First-principles data

r2SCAN meta-GGA gives the (100) surface of Mg4P6ON12 (I-43m) (ending in half a plane of P over Mg2N4) a perpendicular relaxation of the outermost phosphorus atoms away from the slab's central plane of 0.18 Å. r2SCAN meta-GGA gives a (0 0 1)-oriented AgAsSe surface (#4) (outermost layer Ag, subsurface Se) a perpendicular relaxation of the outermost silver atoms away from the slab's central plane of -0.61 Å. r2SCAN meta-GGA gives a (2 0 -1)-oriented BaNiIn surface (#12) (outermost layer Ba, subsurface In) a perpendicular relaxation of the outermost barium atoms away from the slab's central plane of -0.64 Å. r2SCAN meta-GGA gives a (1 1 2)-oriented W2CoB2 surface (#71) (outermost layer B, subsurface W) a perpendicular relaxation of the outermost boron atoms away from the slab's central plane of -0.06 Å. r2SCAN meta-GGA gives a (0 0 1)-oriented K2SrIn7 surface (#63) (outermost layer K, subsurface In) a perpendicular relaxation of the outermost potassium atoms away from the slab's central plane of 0.22 Å. r²SCAN+rVV10 gives the (0001) surface of Y2C electride (R-3m) (ending in Y over C) a perpendicular relaxation of the outermost yttrium atoms away from the slab's central plane of -0.09 Å. r²SCAN+rVV10 predicts that the (0 0 1) surface plane of SrBr2 (strontium dibromide) (#62) (outermost layer a half-occupied layer of Br, subsurface Sr, a half-occupied layer of Br and 2 Br) has a perpendicular relaxation of the outermost bromine atoms away from the slab's central plane of -0.22 Å. r2SCAN meta-GGA predicts that the (010) surface of Mg2CdS3 (Fdd2) (ending in MgCdS2 over S) has a perpendicular relaxation of the outermost sulfur atoms away from the slab's central plane of 0.11 Å, a perpendicular relaxation of the outermost cadmium atoms away from the slab's central plane of -0.40 Å and a perpendicular relaxation of the outermost magnesium atoms away from the slab's central plane of -0.38 Å. r²SCAN+rVV10 gives a (0 1 0)-oriented CsSbSe2 surface (#14) (outermost layer a half-occupied layer of Se, subsurface Sb, Se, Cs, Cs, Se, Sb, 2 Se and Sb) a perpendicular relaxation of the outermost selenium atoms away from the slab's central plane of -0.10 Å. r²SCAN+U gives a (0 1 0)-oriented Fe7(PO4)6 surface (#2) (outermost layer O (out of FeO3), subsurface FeO2 (out of FeO3) and P) a perpendicular relaxation of the outermost oxygen atoms away from the slab's central plane of -0.14 Å. r2SCAN meta-GGA gives a (1 0 1)-oriented Sc2CoAl4Ge2 surface (#139) (outermost layer Al, subsurface Ge) a perpendicular relaxation of the outermost aluminum atoms away from the slab's central plane of -0.10 Å. r2SCAN meta-GGA gives the (10-10) surface of NdAuSb (P63/mmc) (ending in 0.5 Nd (out of 2 Nd) over Au (out of AuSb), Sb (out of AuSb), 1.5 Nd (out of 2 Nd) and AuSb) a perpendicular relaxation of the outermost neodymium atoms away from the slab's central plane of -0.44 Å.